HfBaSb2O8 (P-3m1) / DFT (PBEsol) / bulk modulus K: 62 GPa
CdLu3N (Pm-3m) / DFT (r2SCAN) / bulk modulus K: 100 GPa
PbSnSi6 (P-42m) / PET-OMAD-S (machine-learned potential) / bulk modulus K: 69 GPa
Sn2Ca4Te3Se3 (C2/m) / DFT (PBEsol) (remark: doubtful: it relaxed to a cell whose proportions differ from the given one's by over 8%) / bulk modulus K: 46 GPa